Computed values

compound & system & theory & remark & result \\
\hline
the reaction cyclo[C(C(C)(CH))CCC(CH3)(O)CHCH]* → cyclo[C(C(C)2)CCC(CH3)(O)CHCH]* + H* on Ru(10-11) & - & rev-vdW-DF2 & this method missed its lab check & forward activation barrier from the adsorbed reactant 0.93 eV \\
CH$_{2}$OH* → HCHO* + H* on Mo(111) & - & rev-vdW-DF2 & this method missed its lab check & forward activation barrier from the adsorbed reactant 0.44 eV \\
reaction RhCp(CO)2* → Rh(CO)2* + (Cp)* on Rh(111) precovered with 5.1 O per nm² & 1.57 nm² of surface per periodic cell & r2SCAN+rVV10//rev-vdW-DF2 & the same calculation in rev-vdW-DF2 missed its lab check on clean surfaces' barriers; a lower path may have been missed; DFT didn't follow the whole path; the slab's lower magnetic state isn't used & forward activation barrier from the adsorbed reactant 1.47 eV; E$_{a}$,app (from the gas-phase reactant) -1.75 eV \\